Simulation summary

Si2Cl6 adsorbed on bare NiAl(110), coverage 1.08 per nm², intact / r²SCAN+rVV10 (remark: at best metastable, as a reacted form is lower in r2SCAN+rVV10) / d_min(Cl_ads···Al_surf), nonbonded: 3.59 angstrom / largest Si-Si bond length change upon adsorption: 0.030 angstrom / largest adsorption-induced change in Si-Cl bond length: 0.005 angstrom
SiCl4/Al(111), clean surface, undissociated, 0.91 molecules/nm² / r²SCAN+rVV10 (remark: at best metastable, as a reacted form is lower in r2SCAN+rVV10) / d_min(Cl_ads···Al_surf), nonbonded: 3.72 angstrom / largest adsorption-induced change in Si-Cl bond length: 0.003 angstrom
SiMe2Cl2 adsorbed on fluorinated α-Al2O3(0001), with 15.3 bridging F per nm², undissociated, 0.73 molecules/nm² / r²SCAN+rVV10 / d_min(Cl_ads···Al_surf), nonbonded: 3.81 angstrom